Simulation summary

Compound, Case, Method, Remark, Result
O-terminated TiN(111) with 1 ML O on the sites of the next N layer and H on 1/3 of the O atoms, "reaction O-H* + AlMe3 → O-AlMe2* + CH4 (AlMe3 = trimethylaluminium), 0.93 nm² cell", r2SCAN+rVV10, -, "Bader atomic charge of the H atom taking part in the reaction, at the transition state 0.50 e; Bader atomic charge of the Al atom taking part in the reaction, at the transition state 2.44 e; Bader atomic charge of the C atom taking part in the reaction, at the transition state -0.66 e"
amorphous SiO2 with 4.1 OH/nm², "reaction O-H* + Hf(MeCp)2Me(OMe) → O-Hf(MeCp)2Me* + MeOH (Hf(MeCp)2Me(OMe) = methoxo(methyl)bis(methylcyclopentadienyl)hafnium) at a full inhibitor layer of acetic acid (bound by AcOH + OH* → C2H3O2* + H2O; 3.4 per nm²), less one molecule per cell,, 1.45 nm² cell", r2SCAN+rVV10, one patch of a glass that a learned potential made; the slab has a lower form, "Bader atomic charge of the H atom taking part in the reaction, at the transition state 0.65 e; Bader atomic charge of the Hf atom taking part in the reaction, at the transition state 2.26 e"
amorphous Al2O3 with 7.2 OH/nm², "reaction O-H* + MoO2Br2 → O-MoOBr2(OH)*, 1.11 nm² cell", r2SCAN+rVV10, one patch of a glass that a learned potential made; the slab has a lower form, "Bader atomic charge of the H atom taking part in the reaction, at the transition state 0.63 e; Bader atomic charge of the Mo atom taking part in the reaction, at the transition state 2.49 e"
amorphous WO3 with 4.1 OH/nm² (model of the native oxide on W), "reaction O-H* + MoO2Cl2 → O-MoO2Cl* + HCl at a full inhibitor layer of ethanol (bound by EtOH + OH* → C2H5O* + H2O; 3.4 per nm²), 1.46 nm² cell", r2SCAN+rVV10, one patch of a glass that a learned potential made, "Bader atomic charge of the H atom taking part in the reaction, at the transition state 0.56 e; Bader atomic charge of the Mo atom taking part in the reaction, at the transition state 2.56 e; Bader atomic charge of the Cl atom taking part in the reaction, at the transition state -0.67 e"
amorphous HfO2 with 6.7 OH/nm², "reaction [C4H10O3P]H* + MoCl5 → [C4H10O3P]MoCl4* + HCl at a full inhibitor layer of butylphosphonic acid (bound by BuPO3H2 + OH* → PC4H10O3* + H2O; 3.3 per nm²), 1.19 nm² cell", r2SCAN+rVV10, an unconfirmed saddle; one patch of a glass that a learned potential made, "Bader atomic charge of the H atom taking part in the reaction, at the transition state 0.52 e; Bader atomic charge of the O atom taking part in the reaction, at the transition state -1.38 e; Bader atomic charge of the Mo atom taking part in the reaction, at the transition state 2.17 e; Bader atomic charge of the Cl atom taking part in the reaction, at the transition state -0.48 e"
"AlN(10-10), with one NH2 on each top Al and one H on each top N", "reaction N-H* + ZrCp(NMe2)3 → N-Zr(C5H5)(NMe2)2* + HNMe2 (first ligand exchange), 0.93 nm² cell", r2SCAN+rVV10, -, Bader atomic charge Q(H) of the reacting atom in the transition-state structure 0.46 e; Bader atomic charge Q(Zr) of the reacting atom in the transition-state structure 2.35 e
wurtzite CoO(0001) with 5.7 bridging OH per nm² (a model of cobalt's native oxide), "reaction O-H* + Ru(EtCp)2 → O-Ru(EtCp)* + EtCpH (Ru(EtCp)2 = bis(ethylcyclopentadienyl)ruthenium) at a full inhibitor layer of aniline (bound by aniline + OH* → C6H6N* + H2O; 3.6 per nm²), 1.40 nm² cell", r2SCAN+rVV10, an unconfirmed saddle; other bonds change too, "Bader atomic charge of the H atom taking part in the reaction, at the transition state 0.41 e; Bader atomic charge of the Ru atom taking part in the reaction, at the transition state 0.85 e; Bader atomic charge of the C atom taking part in the reaction, at the transition state -0.21 e"
bare W(110) slab, "reaction [C6H5N]H* + Mo(NMe2)4 → [C6H5N]Mo(NMe2)3* + HNMe2 (Mo(NMe2)4 = tetrakis(dimethylamido)molybdenum) at a full inhibitor layer of aniline (bound by aniline → C6H6N* + ½ H2; 2.0 per nm²), 1.48 nm² cell", r2SCAN+rVV10, -, "Bader atomic charge of the H atom taking part in the reaction, at the transition state 0.48 e; Bader atomic charge of the Mo atom taking part in the reaction, at the transition state 2.06 e"
uncovered Ru(0001) surface, "reaction Et* → CH2=CH2* + H* (ligand's decomposition on a metal; following C2H6 → Et* + H), 1.01 nm² cell", r2SCAN+rVV10, -, Bader atomic charge Q(H) of the reacting atom in the transition-state structure -0.05 e
bare Cu(111) slab, "reaction CH3O3S* + H2O → MeSO3H + OH* at a full inhibitor layer of methanesulfonic acid (bound by MeSO3H → CH3SO3* + ½ H2; 5.4 per nm²), 1.48 nm² cell", r2SCAN+rVV10, other bonds change too, "Bader atomic charge of the H atom taking part in the reaction, at the transition state 0.65 e"
bilayer-stepped 4H-SiC(000-1):H surface, "reaction SiH2(g) + H* → SiH3* (insertion in a surface bond) at a surface Si atom at a step's edge, 2.62 nm² cell", r2SCAN+rVV10, -, Bader atomic charge Q(H) of the reacting atom in the transition-state structure -0.69 e
"disordered RuO2 layer on Ru(0001), with 3.8 OH per nm² (a model of ruthenium's native oxide)", "reaction [C6H5N]H* + Hf(NMe2)4 → [C6H5N]Hf(NMe2)3* + HNMe2 (Hf(NMe2)4 = tetrakis(dimethylamido)hafnium) at a full inhibitor layer of aniline (bound by aniline + OH* → C6H6N* + H2O; 3.8 per nm²), less one molecule per cell,, 1.57 nm² cell", r2SCAN+rVV10, its electronic state is in doubt; one patch of a glass that a learned potential made, "Bader atomic charge of the H atom taking part in the reaction, at the transition state 0.46 e; Bader atomic charge of the Hf atom taking part in the reaction, at the transition state 2.51 e"